Simulation summary

## tetragonal ordered Sn0.25Si0.75 (space group #115)
GFN1-xTB (tight binding) results
shear modulus (Hill average): 32.50 GPa
Young's modulus (Hill average): 85.92 GPa
elastic constant C11: 128.2 GPa
elastic constant C12: 44.86 GPa
elastic constant C13: 65.15 GPa
elastic constant C33: 116.6 GPa